First-principles data

Task: estimate the RPBE on r2SCAN geometries result for Sn impurity in TiSi (#62) (rich limits set by the pure elements or spontaneous vacancies, ignoring other compounds) (remark: not checked against measurements).
Answer: equilibrium activation energy of diffusion as an interstitial, from its most stable site (Ti-rich) 7.20 eV and equilibrium activation energy of diffusion as an interstitial, from its most stable site (Si-rich) 5.73 eV

Q: What does r2SCAN on HSE06 geometries give for P replacing Si paired with F replacing O in ZrSiO₄ (#141) (charge +1, spin 1/2, about Cs symmetry) (remark: this charge is never the stable one)?
A: The net spin on all the F atoms is 0.00 electrons, the net spin on all the O atoms is 0.45 electrons, the net spin on all the P atoms is 0.49 electrons, the net spin on all the Si atoms is 0.02 electrons and the net spin on all the Zr atoms is 0.03 electrons.

Task: estimate the HSE06 on r2SCAN+rVV10 geometries result for the 8-formula-unit BaTiO₃ perovskite supercell with 6 Sr substituted for Ba and 6 Hf for Ti (one quasi-random cell, stress-free, space group Cc) (remark: not checked against measurements).
Answer: calculated band gap 4.53 eV

Task: estimate the LAK on r2SCAN geometries result for an O atom (bonded to 2 Ga and 1 Zn; 3.01 Å from the defect) at an O vacancy holding one H (charge +1; as H on metal; the missing O was bonded to 3 Ga; nearest metals Ga at 1.7 Å, Ga at 2.3 Å, Ga at 2.5 Å, Ga at 2.9 Å and Ga at 3.3 Å) in a-GaZnO (Ga:Zn = 5:1) (remark: such values missed their lab check; a learned potential made the glass).
Answer: quadrupole coupling C_Q of ¹⁷O 5.11 MHz

Q: What does rev-vdW-DF2 on r2SCAN+rVV10 geometries give for one H2 molecule in La₂Si₂O₇ in the amorphous state (at one cell's lowest site, centred 2.59 Å from the nearest atom of the undisturbed glass, closest contact H to O 2.36 Å) (remark: not checked against measurements; a learned potential made the glass)?
A: The solution energy (from the free gas, negative if bound) is -0.03 eV.

Q: What does B3LYP-D4/C-PCM with no outer waters give for MoO₂(C₃H₂O₄)(C₃H₃O₄)(OH)²⁻ (aq) (distorted octahedral, singlet, ligand bound by 3 carboxyl O, protonated at carboxyl O; ligand, in any protonation state: malonate)?
A: The highest harmonic wavenumber is 3266 cm-1.

Task: estimate the HSE06 result for Nb replacing Hf paired with N replacing O in monoclinic HfO₂ (charge -1, spin 1/2, on the O site with 4 Hf at a mean 2.20 Å, about C1 symmetry, nucleus: O with 2 Hf at 2.01 to 2.14 Å and 1 Nb at 2.05 Å, 2.05 Å from the atom with the most spin).
Answer: principal ¹⁷O hyperfine value (smallest in size) -5.57 MHz, principal ¹⁷O hyperfine value (middle in size) 6.22 MHz, principal ¹⁷O hyperfine value (largest in size) 7.87 MHz and core-polarization part of the isotropic ¹⁷O hyperfine coupling 1.62 MHz

Task: estimate the r2SCAN result for a free-standing 0.74 nm diameter [0001] nanowire of Re (P63/mmc) (13 atoms per repeat) (remark: magnetic here, unlike the bulk, perhaps spuriously).
Answer: mean change in bond length on relaxing from the ideal cut -3.2 % and largest distance between nuclei across the wire 5.4 Å

Task: estimate the r2SCAN result for an O atom (bonded to 2 In, 1 Ga and 1 Zn; 2.54 Å from the defect) at an O vacancy (charge 0; the missing O was bonded to 1 In and 2 Ga; nearest metals In at 1.6 Å, Ga at 1.7 Å, Ga at 2.2 Å, Zn at 3.4 Å and Zn at 3.5 Å) in amorphous In-Ga-Zn oxide (In:Ga:Zn = 2:1:1) (remark: such values missed their lab check; a learned potential made the glass).
Answer: quadrupole coupling C_Q of ¹⁷O 2.36 MHz and field-gradient asymmetry η 0.52

Q: What does PBEsol give for the band of the bend of OH bonded to Si (mixed with the motion of the slab's own bonds; Si-O stretch of OH bonded to Si; the lower in wavenumber of 2 such; 2 modes per cell) at the reacting site before the step O-HfCl3* + MeNH2 → O-HfCl2(NHMe)* + HCl (earlier: HfCl4 binds at O-H and loses Cl as HCl) on (101)-oriented alpha-cristobalite SiO₂ with 4.9 Q3 Si-OH surface sites per nm² (1.6 nm² cell) (remark: such values missed their lab check in r2SCAN+rVV10; less sure, as it couples to atoms that were held)?
A: The harmonic wavenumber (intensity-weighted mean) is 847 cm-1.

Task: estimate the rev-vdW-DF2//r2SCAN+rVV10 result for the etch step *ZrBr + HBr(g) → *ZrBr-Br + H (on 1 O), where Br is shared with Zr (HBr splitting its H-Br bond; once the site has reacted with 1 HBr) on m-ZrO₂(1̄11), clean surface (1.33 nm² cell) (remark: not checked against measurements; a barrierless path may exist; a higher saddle may lie on the way; the saddle covers only a later part of the step).
Answer: activation barrier (from an intermediate) 0.34 eV and transition-state energy (relative to the separated reactants) -0.37 eV

Q: What does r2SCAN ΔSCF on r2SCAN+rVV10 geometries give for a surface Si atom (bonded to 3 N, and to C of the adsorbate; 1.2 Å below the adsorbate-free surface's top heavy atom) beside reacted AlEt3 (split into C4H10AlF (with F from the slab, on F) and C2H5 (on Si)) on (0001) face of beta-Si₃N₄ with surface densities of 6.0 nm⁻² F and 6.0 nm⁻² NH (coverage 0.67 per nm²) (remark: its lab check passed, but had no case like this; other products may be lower)?
A: The core-level Si 2p3/2 binding energy (from the vacuum level of the adsorbate-free surface, calibrated to one measured line) is 106.40 eV, the core-level Si 2p3/2 binding-energy shift (relative to the substrate's own line) is -0.39 eV, the initial-state part of the Si 2p3/2 shift (relative to the substrate's own line) is -0.51 eV and the final-state (screening) part of the Si 2p3/2 shift (relative to the substrate's own line) is 0.12 eV.